With DFT-PBEsol, we obtain for the neutral Sb vacancy (next to 2 Al and 2 In) in ordered In0.6Al0.4Sb (#119) (supercell of 30 atoms) (remark: doubtful) a net magnetic moment of the simulation cell (spin only) of 0.332 Bohr magnetons and a highest spin moment of any atom of 0.034 Bohr magnetons.